Simulation summary

[HSE06 ΔSCF on r2SCAN+rVV10 geometries] low-cristobalite SiO2 (101) facet terminated by single silanols at 4.9/nm², C atom (in a molecule with no bond to the surface; bonded to 3 H and Si; one of 3 alike) of intact adsorbed SiMe3(NEt2), at a coverage of 0.61/nm² (remark: not checked against measurements): core-level C 1s binding-energy shift (relative to C bonded to 3 H and Si in gaseous SiMe3(NEt2)) = -0.08 eV